DFT results

Calculations on LiC2 in P6/mmm with r2SCAN meta-GGA yield an enthalpy of formation of 0.15 eV atom⁻¹.
With r2SCAN meta-GGA, we obtain for the (101) surface of Ag1 La1 O7 Ta2 in P4_122 a specific surface energy of 1.37 J/m^2.
With r2SCAN meta-GGA, we obtain for Cd2 Hf3 O8 in C2/m a cell volume per atom of 13.9 Å3/atom.
With r²SCANh, we obtain for Ca23 In1 O48 Pa1 W7 in P-1 a computed band gap of 4.12 eV.
With r²SCAN+D4, we obtain for Au1 Te5 Y6 in P-3m1 a computed band gap of 0.00 eV.
Calculations on Ag1 Ba1 Cu1 Ge1 S4 in I-4 with HSE06 hybrid DFT yield a computed band gap of 1.98 eV.
Calculations on Na5InC12(BH4)2 in P2_1/m with r²SCAN+rVV10 yield an enthalpy of formation of -0.15 eV atom⁻¹.
With r²SCAN+rVV10, we obtain for Ca7 In1 K1 O42 Sn6 Te7 in P3 a net spin moment of 0.00 Bohr magnetons per atom.
With r2SCAN meta-GGA, we obtain for Cs2 Hg2 Mg1 Te4 in Ibam a cell volume per atom of 39.5 Å3/atom.
Calculations on the (112) surface of B3 Ni5 in I4/mcm (without spin polarization) with r2SCAN meta-GGA yield a specific surface energy of 2.32 J/m^2.
Calculations on In24 O1 Ra28 Se19 in Cm with HSE06 hybrid DFT yield a computed band gap of 0.00 eV.
Calculations on PbO (plumbous oxide) in P6_3mc with r2SCAN meta-GGA yield a net spin moment of 0.00 Bohr magnetons per atom.
Calculations on Be2 Cl3 F1 in I4_1/acd with DFT (PBEsol) yield a cell volume per atom of 22.6 Å3/atom.
With r2SCAN meta-GGA, we obtain for Fe1 Ni1 Sb6 in C2/m a mass per unit volume of 7.45 g/cc, an E_hull (compound itself excluded from the hull) of -5 meV atom⁻¹, a crystal binding energy relative to isolated atoms of 3.15 eV atom⁻¹ and a N(E_F) of 0.00 per eV per atom. Experimentally, Fe0.5Ni0.5Sb3 (alloy, CoAs3 type, Im-3) has a density of 7.411 g/cm³ (powder, directly measured, not X-ray density).
With r²SCAN+rVV10, we obtain for O8 Pb2 Ti1 Zr1 in P2/c a mass per unit volume of 7.66 g/cc, an E_hull (compound itself excluded from the hull) of 23 meV atom⁻¹ and a crystal binding energy relative to isolated atoms of 5.61 eV atom⁻¹.
With r²SCAN+rVV10, we obtain for Hg3CdSe4 in Pmn21 an enthalpy of formation of -0.35 eV atom⁻¹.